Computed values

Calculations on HfCl4 adsorbed on a full inhibitor layer of (dimethylamino)dimethyl(octyl)silane (bound by SiMe2(nOct)(NMe2) + H* → SiC10H23* + C2H7N; 2.8 per nm²) on a-SiO2 with a surface OH coverage of 4.1 per nm² (1.45 nm² periodic slab model) with HSE06-D3(BJ)//r2SCAN+rVV10 (remark: not checked against measurements; one patch of a glass that a learned potential made; the slab has a lower form) yield an adsorption energy for molecular (undissociated) adsorption, negative if favourable of -0.78 eV.
With transition-state theory on optB88-vdW//r2SCAN+rVV10, we obtain for Co(CO)3(NO) adsorbed on a full inhibitor layer of (dimethylamino)trimethylsilane (bound by SiMe3(NMe2) → SiC5H14N* + ½ H2; 1.9 per nm²) on bare Ru(0001) (1.57 nm² cell, gas at 10 Pa) (remark: not checked against measurements; it binds more strongly between the inhibitors; with estimated vibrations) a log₁₀ of the equilibrium fractional surface coverage of the undissociated molecule at 250 °C, reactions excluded of -8.9.
With optB88-vdW//r2SCAN+rVV10, we obtain for the reaction [C6H6N]* + Hf(OiPr)4 → OiPr* + [C6H6N]Hf(OiPr)3 (Hf(OiPr)4 = tetraisopropoxohafnium) at a full inhibitor layer of aniline (bound by aniline + OH* → C6H6N* + H2O; 4.2 per nm²) on a-HfO2 with a surface OH coverage of 6.7 per nm² (1.19 nm² periodic slab model) (remark: not checked against measurements; from a constrained structure, not a true saddle; one patch of a glass that a learned potential made) a transition-state energy relative to the separated reactants of 0.33 eV.
With transition-state theory on r2SCAN+rVV10, we obtain for tricarbonyl(trimethylenemethane)ruthenium adsorbed on a full inhibitor layer of butylsilane (bound by SiH3(nBu) → SiC4H11* + ½ H2; 5.6 per nm²), less one molecule per cell, on bare TiN(100) (1.78 nm² cell) (remark: not checked against measurements; with estimated vibrations) a log10 k_des (k_des in s⁻¹) for desorption of the intact molecule at 150 °C of 12.6.
With optB88-vdW//r2SCAN+rVV10, we obtain for the reaction ZrCp(NMe2)3 → C11H22N3Zr* + H* (by C-H scission; ZrCp(NMe2)3 = (cyclopentadienyl)tris(dimethylamido)zirconium) at a full inhibitor layer of (dimethylamino)trimethylsilane (bound by SiMe3(NMe2) → SiC5H14N* + ½ H2; 2.0 per nm²) on W (110), bare (1.48 nm² periodic slab model) (remark: not checked against measurements; a product has no bond to the surface, and might desorb) an energy of the adsorbed products relative to the separated reactants of 0.11 eV.
With rev-vdW-DF2//r2SCAN+rVV10, we obtain for the reaction Hf(OiPr)4 → Hf(OiPr)3* + OiPr* (Hf(OiPr)4 = tetraisopropoxohafnium) on Co (0001), bare (1.47 nm² periodic slab model) (remark: not checked against measurements) an energy of the adsorbed products relative to the separated reactants, with surface annealing of -2.17 eV.
Calculations on the reaction [C6H12BO2]* + Ru(tmm)(CO)3 → [C6H12BO2]Ru(tmm)(CO)2* + CO (Ru(tmm)(CO)3 = tricarbonyl(trimethylenemethane)ruthenium) at a full inhibitor layer of pinacolborane (bound by HBpin + H* → BC6H12O2* + H2; 1.7 per nm²), less one molecule per cell, on amorphous Si3N4 with 4.3 NH2 and 4.3 NH per nm² (1.16 nm² cell) with r2SCAN+rVV10 (remark: not checked against measurements; its edge-sharing tetrahedra may be unusually reactive; one patch of a glass that a learned potential made; the slab has a lower form) yield a transition-state energy relative to the separated reactants of 1.27 eV, an E_TS − E_IS, with the adsorbed state as initial state (IS) of 2.06 eV, an energy of the adsorbed products relative to the separated reactants of 0.98 eV and a reaction energy from the separated reactants to the separated products of 1.15 eV.
Calculations on the reaction Ru(C6H6)(chd) → C12H13Ru* + H* (by C-H scission; Ru(C6H6)(chd) = (benzene)(1,3-cyclohexadiene)ruthenium) at a full inhibitor layer of butanethiol (bound by BuSH → C4H9S* + ½ H2; 6.1 per nm²) on bare Cu(111) (1.48 nm² cell, gas at 10 Pa) with transition-state theory on r2SCAN+rVV10 (remark: not checked against measurements; a surface atom is drawn up, over an unknown barrier; from a constrained structure, not a true saddle; with estimated vibrations) yield an Arrhenius activation energy for reaction from the adsorbed state (250 °C) of 4.78 eV, a log10 of the pre-exponential factor for the reaction from the adsorbed state in s⁻¹ at 250 °C of 13.5, a log10(k/s⁻¹) from the adsorbed state at 250 °C of -32.5 and a log10 of the reactive sticking probability at 250 °C of -47.9.
With transition-state theory on HSE06-D3(BJ)//r2SCAN+rVV10, we obtain for tetrakis(tert-butoxo)hafnium adsorbed on adsorbate-free amorphous Al2O3 (1.11 nm² periodic slab model) (remark: not checked against measurements; crowded by its periodic images; one patch of a glass that a learned potential made) an Arrhenius activation energy of molecular desorption at 250 °C of 3.87 eV, a log10 k_des (k_des in s⁻¹) for desorption of the intact molecule at 150 °C of -22.9, a log10 k_des (k_des in s⁻¹) for desorption of the intact molecule at 250 °C of -14.0, a log10 k_des (k_des in s⁻¹) for desorption of the intact molecule at 350 °C of -8.0 and a log10 k_des (k_des in s⁻¹) for desorption of the intact molecule at 450 °C of -3.7.
With transition-state theory on rev-vdW-DF2//r2SCAN+rVV10, we obtain for MoCl5 adsorbed on a full inhibitor layer of octylphosphonic acid (bound by OctPO3H2 → PC8H18O3* + ½ H2; 5.9 per nm²) on Mo (110), bare (1.54 nm² periodic slab model) (remark: not checked against measurements; the adsorbed precursor is ionized, so this holds only at about one per cell; with estimated vibrations) an Arrhenius activation energy of molecular desorption at 400 °C of 0.91 eV, a log10 k_des (k_des in s⁻¹) for desorption of the intact molecule at 250 °C of 8.1, a log10 k_des (k_des in s⁻¹) for desorption of the intact molecule at 400 °C of 10.1 and a log10 k_des (k_des in s⁻¹) for desorption of the intact molecule at 550 °C of 11.3.